- HfZrO4 [Pc], C on O's site, an ordered alloy, in its lowest form at each charge: HSE06 (remark: not checked against measurements) formation energy change ΔE_form at the VBM for defect charge -2 and a -1.5% hydrostatic change in cell volume 174 meV, formation energy change ΔE_form at the VBM for defect charge -2 and a +1.5% hydrostatic change in cell volume -157 meV, formation enthalpy change of the defect in charge state -2 with -2% equibiaxial strain in the (001) plane, Fermi energy at the valence-band edge 233 meV, formation enthalpy change of the defect in charge state -2 with +2% equibiaxial strain in the (001) plane, Fermi energy at the valence-band edge -199 meV, ΔEf (q = -2, EF = E_VBM) at -1% strain under uniaxial stress along [100] -16 meV, ΔEf (q = -2, EF = E_VBM) at +1% strain under uniaxial stress along [100] 17 meV
- the reaction Ru(C2H5)Cp(CO)2(g) + 19/2 O2(g) → Ru(s) + 7 CO2(g) + 2 CO(g) + 5 H2O(g): CCSD(T) with measured sublimation enthalpies ΔH_rxn(298 K) -41.42 eV
- m-Hf₀.₅Zr₀.₅O₂ (P21/c), in-plane lattice fixed to the polar phase's (001) plane at +3% biaxial strain, most stable orientation of this phase, one Hf₁₆Zr₁₆O₆₄ special quasirandom structure: LDA (remark: not checked against measurements) relative energy (polar Pca2_1 film = 0) -113.6 meV per formula unit
- amorphous Al₂O₃ surface at a coverage of 7.2 OH per nm², C atom (bonded to 3 C) of intact adsorbed benzaldehyde, surface coverage 0.90 nm⁻²: r2SCAN ΔSCF on r2SCAN+rVV10 geometries (remark: not checked against measurements; one small patch, and a learned potential made the glass; the surface is metastable, as it has a lower form; less sure, as electrons probably drifted into a level that the hole pulls down) core-level C 1s binding-energy shift (relative to C bonded to 3 C in gaseous benzaldehyde) 0.13 eV, final-state (screening) part of the C 1s shift (relative to C bonded to 3 C in gaseous benzaldehyde) -0.85 eV
- Al(110) surface carrying 13.3 adsorbed chlorine atoms per nm², with no termination before adsorption, reaction Cl(g) → Cl(surface), 0.90 nm² supercell: RPBE//r2SCAN+rVV10 (remark: r2SCAN+rVV10 missed its lab check; a rebuilt layer, which a real surface needn't reach) mean energy change of the reaction on going from zero to this coverage -3.27 eV
- atomic Sc adsorbed on Al/Sc-terminated Al3Sc(111) precovered with 12.1 N per nm², supercell area of 1.16 nm²: r2SCAN+rVV10//rev-vdW-DF2 (remark: the same calculation in rev-vdW-DF2 missed its lab check on clean surfaces; the surface itself rearranges; the layer rearranges into a higher form than its reference, and a lower one may exist; the layer has a lower arrangement that the search missed; may include a further rebuilding of the surface) formation energy relative to Sc(s) -2.28 eV, ΔΔE_ads vs. clean surface (positive = weaker binding) -2.68 eV
- oxygen vacancy in amorphous InGaZnO₄ (cooling rate 270 K/ps), simulation cell of 168 atoms, sample ID 8: HISS + transition-state theory with r2SCAN prefactors (remark: a learned potential made the glass; not checked against measurements; corrected for the glass's own relaxation) base-10 logarithm of the defect diffusivity in cm²/s at 100 °C in the +2 charge state -19.1, base-10 logarithm of the defect diffusivity in cm²/s at 200 °C in the +2 charge state -15.5, base-10 logarithm of the defect diffusivity in cm²/s at 300 °C in the +2 charge state -13.1, base-10 logarithm of the defect diffusivity in cm²/s at 400 °C in the +2 charge state -11.5
- polar orthorhombic ZrO₂, Mo_Zr: DD-RSH-CAM (remark: a further charge may be stable) upper limit of the stable charge-state range 2 e
- O vacancy near the interface of amorphous Al₂O₃ on cubic bixbyite In₂O₃(001), at a depth of 0.1 Å in amorphous Al₂O₃ from interface 1: HISS (remark: one site in one model; a metastable level in HSE06; includes a wider rearrangement of the stack; the same calculation in HSE06 missed its lab check) +1/0 ionization level above the VBM of bixbyite In₂O₃ 2.99 eV
- reaction AlCpCl2* → AlCpCl* + Cl* on Al/Rh-terminated RhAl(110): rev-vdW-DF2 (remark: this method missed its lab check) activation energy from the adsorbed reactant 0.22 eV, apparent activation energy relative to the gas-phase reactant -2.47 eV
- Na₃AgIn₂ [No. 227], r2SCAN lattice parameters and atomic positions: r2SCAN with spin–orbit coupling + Boltzmann transport with a constant mean free path (remark: the same calculation in r2SCAN missed its lab check; may not be converged) apparent carrier concentration from the magnitude of the mean Hall coefficient at 295 K 0.718 ×10²² cm⁻³, carrier Hall mobility normalised to a mean free path of 1 nm at 295 K 2.53 cm2/V·s
- Cl adatom on Ni(111): rev-vdW-DF2 (remark: this method missed its lab check) adsorption energy (negative values indicate binding) -3.66 eV, ΔE_form (ref. HCl(g) and H₂(g)) -1.38 eV